DFT results

BaPbRuGe2 (space group I4mm) was studied in r²SCAN+rVV10, where its average volume per atom equals 24 Å^3/atom.
Within HSE06, SnS2O8 (space group C2/m) (at 1 GPa) is found to have an electron effective mass m* of 0.71 mₑ.
Mg3LuTi2N3O3 (space group C2/m) was studied in r2SCAN, where its density of states N(E) averaged over approximately EF ± 0.4 eV equals 0.297 states/eV per atom, its Hill-averaged shear modulus GH equals 145.8 GPa, its E_Hill equals 351.2 GPa, its νH equals 0.204, its longitudinal acoustic velocity (polycrystalline average) equals 8.191 km/s and its S-wave velocity of the polycrystalline material equals 4.993 km/s.
C6H10Se6 (space group C2) (at 6 gigapascals) was studied in r²SCAN+D3(BJ), where its directionally averaged hole effective mass (harmonic mean) equals 2.265 mₑ.
AuPd2SnBi (space group P3m1) was studied in SCAN+rVV10 (remark: doubtful: it includes the strain energy of another functional's geometry), where its heat of formation equals 0.0 eV atom⁻¹.
Within GW (G₀W₀@r²SCAN), Pb4Cd2TeSSe4 (space group C2) ((100) biaxial strain, ε = +1.6%) is found to have a calculated lowest direct band-gap energy E_dir of 1.137 eV.
Mn2NiSn3 (space group Cmmm) was studied in r2SCAN, where its B0 equals 61 GPa.
Li2ReBr6 (space group P-31m) was studied in HSE06 (remark: not the ground state), where its largest on-site spin moment equals 2.285 Bohr magnetons.
Within r2SCAN, NaCu2LaP2 (space group P-3m1) is found to have a heat of formation of -0.8 eV atom⁻¹.
C4H8N2O4 (space group C2/m) (+2.4% shear, axes [100] and [010]) was studied in PET-MAD-S 1.6+D3(BJ) (machine-learned potential), where its elastic strain energy equals 0.205 meV/atom and its shear stress τ equals 0.294 GPa.
Ge3C2 (space group I-4m2) was studied in r²SCAN+rVV10, where its lattice parameter a equals 2.915 Å, its c-axis lattice parameter equals 35.60 Å, its ρ_calc equals 5.310 g/cm^3, its avg. NN distance rNN equals 1.991 Å, its minimum distance from C to its nearest neighbors equals 1.691 Å and its distance from C to its farthest first-shell neighbor equals 1.931 Å.
Within HSEsol, Nb3W6Mo2 (space group C2/m) is found to have a density of states N(E) averaged over approximately EF ± 0.4 eV of 0.361 states/eV per atom.